The reaction [C7H5O2]* + Ru(EtCp)2 → EtCp* + [C7H5O2]Ru(EtCp) (Ru(EtCp)2 = bis(ethylcyclopentadienyl)ruthenium) at a full inhibitor layer of benzoic acid (bound by PhCOOH + OH* → C7H5O2* + H2O; 0.7 per nm²) on methylated amorphous SiO₂ with 2.8 Si-CH₃/nm² and 1.4 OH/nm² (model of SiOCH) (lateral cell area: 1.45 nm²) was studied in optB88-vdW//r2SCAN+rVV10 (remark: not checked against measurements; a higher saddle may lie on the way; from a constrained structure, not a true saddle; one patch of a glass that a learned potential made; the slab may have a lower form), where its transition-state energy (relative to the separated reactants) equals 2.90 eV and its activation barrier (from the adsorbed state) equals 4.01 eV.

Within r2SCAN+rVV10, the reaction [C2H5O]* + Ru(EtCp)2 → EtCp* + [C2H5O]Ru(EtCp) (Ru(EtCp)2 = bis(ethylcyclopentadienyl)ruthenium) at a full inhibitor layer of ethanol (bound by EtOH → C2H5O* + ½ H2; 5.7 per nm²), less one molecule per cell, on bare Ru(0001) (1.57 nm² cell) (remark: not checked against measurements; from a constrained structure, not a true saddle) is found to have a transition-state energy (relative to the separated reactants) of 2.31 eV and an activation barrier (from the adsorbed state) of 3.02 eV.

The reaction [C2H3O2]* + MoCl5 → Cl* + [C2H3O2]MoCl4* at a full inhibitor layer of acetic acid (bound by AcOH → C2H3O2* + ½ H2; 7.4 per nm²) on clean (110) facet of W (lateral cell area: 1.48 nm²) was studied in r2SCAN+rVV10 (remark: not checked against measurements), where its transition-state energy (relative to the separated reactants) equals 1.05 eV and its reaction energy (from the separated reactants to the adsorbed products) equals -0.84 eV.